Rh(100) surface carrying 13.9 adsorbed iodine atoms per nm², with no termination before adsorption, 1.15 nm² supercell / r2SCAN+rVV10 (remark: a rebuilt layer, which a real surface needn't reach; from a provisional projection; its electronic state is in doubt; r2SCAN+rVV10's magnetism here may be an artefact) / average I–Rh ICOHP of added I bonded to 1 Rh -2.31 eV / mean ICOBI per I–Rh bond, added I with 1 Rh neighbours 0.47